Calculated properties

Calculations on Ba2SrUO6 [P21/c, #14] with HSE yield a calculated E_g of 4.18 eV. Calculations on CaLaMnNbO6 [Pc, #7] with HSE yield a calculated minimum direct band gap of 3.30 eV and a calculated band gap with SOC of 3.27 eV. Calculations on WCo23Rh24As24 [Pm] with r²SCAN yield a heat of formation of -0.23 eV per atom. Calculations on Cu2MgO4 [I41/amd, #141] with r2SCAN+U+rVV10 yield an elastic shear modulus of 25 GPa and an elastic modulus of 68 GPa. Calculations on BaAg2SnS4 [I222, #23] with a calculation of effective masses (r2SCAN on HSE06's structure, without spin-orbit coupling) yield a m*_e along the lightest axis of 0.23 m₀, a heaviest principal electron mass of 0.46 m₀, an electron DOS mass of 0.31 m₀, an interband spacing to the next-higher band at the electron band edge of 1.84 eV, a minimum interband spacing to the next-higher band over near-edge electron states of 1.65 eV and an energy separation between the CBM and the opposite-spin conduction band edge of 0.00 eV. With r²SCAN, we obtain for Cu2MnGeTe4 [I-42m, #121] a largest site-resolved magnetic moment of 4.34 Bohr magnetons, a magnetisation μ_0M of 0.00 T and an energy of the lowest non-ferromagnetic order relative to the ferromagnetic state of -13 meV per magnetic atom. Calculations on Mg3Ti9O20 [Cm, #8] with r²SCAN yield an elastic shear modulus of 75 GPa and an elastic modulus of 198 GPa. With r²SCAN, we obtain for ScNiB2 [Pnma] a volume of 10.3 Å³/atom. With r²SCAN, we obtain for the (112) facet of La2Ni4GeSb3 [P-4m2, #115] (NSP calculation) a work function φ of 3.95 eV. Calculations on Te2O3F2 [P-1, #2] with r2SCAN+D4 yield a crystal density of 5.61 g/cm3 and an energy above the lowest-energy combination of other phases of -18 meV atom⁻¹. With r²SCAN, we obtain for the (102) surface of CuSbS2 [Pnma] a surface energy γ of 0.28 J m-2. With r²SCAN, we obtain for the (001) surface of Ba8Sr7CaTi16O48 [I4mm] (remark: may be polar) a surface energy γ of 1.07 J m-2. Calculations on sphalerite zinc selenide with r²SCAN yield a crystal density of 5.27 g/cm3, an energy above the lowest-energy combination of other phases of -527 meV atom⁻¹ and an atomization energy per atom of 2.85 eV per atom. Measurements on it find a density of 5.264 g/cm³ (sphalerite) and a cohesive energy of 125 kcal/mol. Calculations on iron(III) niobate (FeNbO4) [C2/m, #12] with HSE yield a calculated E_g of 3.67 eV. As measured, FeNbO4 (phase not stated) has a band gap of 2.05 eV (indirect, photoelectrolysis quantum efficiency). With HSE, we obtain for ilmenite magnesium metastannate a calculated minimum direct band gap of 4.82 eV, a crystal density of 5.64 g/cm3 and an energy above the lowest-energy combination of other phases of 15 meV atom⁻¹. Calculations on CaZrV2O8 [I-4m2, #119] with r²SCAN yield a heat of formation of -3.06 eV per atom.